{"compound": "Zr3Ti3GeSi2", "space_group": "P-62m", "method": "DFT-r2SCAN", "density of states at the Fermi level [per eV per atom]": 0.57}
{"compound": "La3N2S", "space_group": "P-3m1", "method": "DFT-r2SCAN", "density of states at the Fermi level [per eV per atom]": 0.22}
{"compound": "CaMn4In8", "space_group": "I4/mmm", "method": "DFT-r2SCAN", "density of states at the Fermi level [per eV per atom]": 0.42}
{"compound": "Sr2Ca3Au4", "space_group": "P2_1/c", "method": "DFT-r2SCAN", "density of states at the Fermi level [per eV per atom]": 0.51}
{"compound": "Pt5Sb2", "space_group": "C2/c", "method": "DFT-r2SCAN", "density of states at the Fermi level [per eV per atom]": 0.46}
{"compound": "Ca2Pt3AuGa4", "space_group": "P-4m2", "method": "DFT-r2SCAN", "density of states at the Fermi level [per eV per atom]": 0.47}
{"compound": "CoPt", "space_group": "Cmcm", "method": "DFT-r2SCAN", "density of states at the Fermi level [per eV per atom]": 0.61}
{"compound": "TaW3", "space_group": "Cm", "method": "DFT-r2SCAN", "density of states at the Fermi level [per eV per atom]": 0.33}
{"compound": "Ba2Ag5In5", "space_group": "Amm2", "method": "DFT-r2SCAN", "density of states at the Fermi level [per eV per atom]": 0.39}
{"compound": "LaCuZn3", "space_group": "P63/mmc", "method": "DFT-r2SCAN", "density of states at the Fermi level [per eV per atom]": 0.47}
{"compound": "Cr3Te4", "space_group": "C2/m", "method": "r²SCAN+rVV10", "density of states at the Fermi level [per eV per atom]": 0.31}
{"compound": "Y2Rh2Ge", "space_group": "C2/c", "method": "DFT-r2SCAN", "density of states at the Fermi level [per eV per atom]": 0.65}
{"compound": "NdRh3Si2", "space_group": "P6/mmm", "method": "DFT-r2SCAN", "density of states at the Fermi level [per eV per atom]": 0.24}
{"compound": "CaScPt2Zn", "space_group": "I-4m2", "method": "DFT-r2SCAN", "density of states at the Fermi level [per eV per atom]": 0.41}
{"compound": "Co3Ir", "space_group": "Imm2", "method": "DFT-r2SCAN", "density of states at the Fermi level [per eV per atom]": 0.88}
{"compound": "ZrCuGa", "space_group": "P6_3/mmc", "method": "DFT-r2SCAN", "density of states at the Fermi level [per eV per atom]": 0.21}
{"compound": "MgAg3Zn4", "space_group": "Immm", "method": "DFT-r2SCAN", "density of states at the Fermi level [per eV per atom]": 0.25}
{"compound": "Bi3TeSe6", "space_group": "P2_1/m", "method": "r²SCAN+rVV10", "density of states at the Fermi level [per eV per atom]": 0.050}
{"compound": "Ca2MgZn2", "space_group": "C2/c", "method": "DFT-r2SCAN", "density of states at the Fermi level [per eV per atom]": 0.62}
{"compound": "Ca2Rh2Sb", "space_group": "C2/c", "method": "DFT-r2SCAN", "density of states at the Fermi level [per eV per atom]": 0.25}
{"compound": "CaIn2Bi3", "space_group": "C2/c", "method": "r²SCAN+rVV10", "density of states at the Fermi level [per eV per atom]": 0.44}
{"compound": "Ca2CoPt3Si4", "space_group": "P-4m2", "method": "DFT-r2SCAN", "density of states at the Fermi level [per eV per atom]": 0.39}
{"compound": "Y3ZnN", "space_group": "Cmcm", "method": "DFT-r2SCAN", "density of states at the Fermi level [per eV per atom]": 0.45}
{"compound": "Ba2CuZrTe5", "space_group": "Cmc2_1", "method": "r²SCAN+rVV10", "density of states at the Fermi level [per eV per atom]": 0.39}